Simulation summary

With DFT (r2SCAN), we obtain for Ti diffusing interstitially in hexagonal V₂AlC (P6₃/mmc) a magnetic moment of Ti in the lowest-energy state of 0 Bohr magnetons, a defect relaxation volume in the ground state of 18.3 Å³ and a shortest Ti-C distance in the lowest-energy state of 2.08 Å.

Calculations on Ti incorporated on the Nb sublattice in trigonal Nb₂N (P3̄1m) with DFT (r2SCAN) yield a Ti site moment, m(Ti) of 0 Bohr magnetons, a V_rel of -2.0 Å³ and a shortest Ti-N interatomic distance of 2.12 Å.